Sr$_2$Cu$_3$S$_2$O$_3$ (Imm2, no. 44); LDA; density of states within about 0.4 eV of the Fermi level: 0.475 states/eV per atom
LuCuAl (P-62m), (10-10) surface, 18.1 Å film; r²SCAN; work function: 3.47 eV
Fe$_4$Co$_2$Pt$_5$Ni$_5$ (Amm2, no. 38); PBEsol; density of states within about 0.4 eV of the Fermi level: 0.867 states/eV per atom; spin polarisation near the Fermi level: -48.00 %; largest spin moment on one atom: 2.986 μB
ZrCuGeAs (P4/nmm), (100) surface, 3.7 Å film; r²SCAN (remark: doubtful); work function: 4.70 eV
Nb4VGa3 (I4/mcm); PBEsol; density of states within about 0.4 eV of the Fermi level: 0.713 states/eV per atom; shear modulus (Hill average): 95.47 GPa; Young's modulus (Hill average): 243.6 GPa; elastic constant C11: 331.1 GPa; elastic constant C12: 115.9 GPa; elastic constant C13: 104.0 GPa
InGaP$_2$ (R$\bar{3}$m, no. 166), In-site Cd, 1 in 8; r²SCAN+D3(BJ); substitution energy: 0.60 eV
Cd$_3$HgZn$_4$S$_8$ (Pm, no. 6), Zn-site Au (site 1 of 4), 1 in 8; r²SCAN (remark: doubtful: the moment doesn't fit the electron count, so bands are partly filled on this k-mesh); net spin moment of the cell: 0.728 μB; largest spin moment on one atom: 0.176 μB
Zr$_3$N (R$\bar{3}$c, no. 167); PBEsol; lowest optical phonon at the zone centre (negative if imaginary): 108.1 cm⁻¹
CoCuAl3 (R3m), (11-20) surface, 5.5 Å film; PBEsol; surface energy: 1.36 J/m2
NiCu$_5$(100) surface (C2/m, no. 12), 7.5 Å film; LDA; work function: 4.49 eV
δ-Pd2Al3 (P-3m1), W substituting for Al (6-fold site), 2.38% W; r²SCAN; density of states within about 0.4 eV of the Fermi level: 0.260 states/eV per atom
Co2ZrSi2 (I4/mmm), Ga substituting for Zr, 1 in 5; TM (remark: doubtful: it includes the strain energy of another functional's geometry); substitution energy: 4.33 eV
scheelite-type LuVO4 (I41/a), (101) surface, 13.5 Å film; HISS (remark: doubtful: it includes the strain energy of another functional's geometry); surface energy: 1.04 J/m2
HfGa2-type TiAl$_2$, Al-site Ag (next to 8 Al and 4 Ti), 1 in 16; r²SCAN; density of states within about 0.4 eV of the Fermi level: 0.432 states/eV per atom
Ag$_7$Cu$_2$(100) surface (C2/m, no. 12), 4.3 Å film; HSE12s (remark: doubtful); density of states within about 0.2 eV of the Fermi level: 0.299 states/eV per atom
AgCu$_9$(101) surface (P4/mmm, no. 123), 7.7 Å film; r²SCAN; mean distance to the nearest neighbour: 2.470 Å; distance between the film's outermost nuclei: 6.837 Å; shortest distance between two atoms: 2.432 Å
Ag$_3$Al$_5$ (P4/mmm, no. 123); PBEsol; lowest optical phonon at the zone centre (negative if imaginary): 53.73 cm⁻¹
Hg2Zn3S5 (Imm2), (010) surface, 9.9 Å film; HSE06; computed band gap: 2.31 eV
cubic diamond (carbon), substitutional Ga, 1 in 54; HSE06; computed widest gap near the Fermi level: 3.987 eV; computed gap between filled and empty levels: 0.000 eV; vs expt.: undoped C (diamond, Fd-3m): band gap 5.48 eV (298 K)
strontium arsenide(100) surface (Immm, no. 71), 9.1 Å film; r²SCAN; mean distance to the nearest neighbour: 2.969 Å; distance between the film's outermost nuclei: 6.957 Å; shortest distance between two atoms: 2.863 Å
aluminum vanadate(001) surface (C2/m, no. 12), 12.1 Å film; PBEsol; computed smallest direct gap: 2.176 eV
BaSr$_3$S$_4$(110) surface (P4/mmm, no. 123), 12.2 Å film; r²SCAN; surface energy: 0.40 J/m2
C40 CrSi2 (P6222), Cd substituting for Si, 4.17% Cd; HSE03; computed gap between filled and empty levels: 0.186 eV; net spin moment of the cell: 2 μB; largest spin moment on one atom: 1.584 μB
TiHf2NbC4 (P2/m); TM; density of states within about 0.4 eV of the Fermi level: 0.243 states/eV per atom